crystal  space group  functional  calculated band gap [eV]
Re2Si  P63/mmc  DFT-r2SCAN  0.00